compound; space group; method; remark; bulk resistivity at room temperature [μΩ·cm]
La2AgCuSi2; P-6m2, #187; DFT (r2SCAN); doubtful; 64.2